Compound	Space group	Case	Theory	Remark	Result
zinc-blende aluminum arsenide	F-43m	iodine incorporated on the arsenic sublattice (I_{As})	r2SCAN	-	net atomic charge of I from Bader analysis, defect charge state +2 -0.85 e; net atomic charge of I from Bader analysis, defect charge state +1 -0.83 e; net atomic charge of I from Bader analysis, defect charge state 0 -0.84 e
gamma-indium monoselenide	R3m	iodine incorporated on the selenium sublattice (I_{Se}), on the 3a site with 3 In neighbours at a mean 2.65 Å	r2SCAN+rVV10	-	net atomic charge of I from Bader analysis, defect charge state +1 -0.41 e
4H-SiC	P63mc	I on C's site, on the 2b site with 4 Si neighbours at a mean 1.88 Å	r2SCAN	this charge state isn't settled	net atomic charge of I from Bader analysis, defect charge state +3 -0.85 e; net atomic charge of I from Bader analysis, defect charge state 0 -0.76 e; net atomic charge of I from Bader analysis, defect charge state -1 -0.75 e